Computed values

1. Ni2OSBr2 (space group Pmm2): rev-vdW-DF2 magnetization M 0.07 μB/atom
2. Ni₄MnCu₃ intermetallic (space group I4/mmm, tetragonal): PBEsol magnetization M 0.58 μB/atom
3. HfVS₄ (hafnium vanadium sulfide), 2D slab, +1% biaxial strain in its plane: PBE magnetization M 0.17 μB/atom
4. B8 FeO (space group P6₃/mmc, hexagonal), +4.5% uniaxial strain along [11-20]: PBEsol magnetization M 0.00 μB/atom
5. Pb₂FeTaO₆ (lead iron tantalum oxide) (space group P4/mmm, tetragonal), +2.4% biaxial strain in the (001) plane, other dimensions held: r²SCAN (remark: not the ground state) magnetization M 0.50 μB/atom
6. AlTiO₃ (aluminum titanium oxide) (space group P3m1, trigonal): LDA magnetization M 0.20 μB/atom
7. B2 HfCo (space group Pm3̄m, cubic): PBE (remark: not the ground state; doubtful) magnetization M 0.38 μB/atom
8. Fe₂Pt₃Ni intermetallic (space group P2/m, monoclinic): revTPSS magnetization M 1.34 μB/atom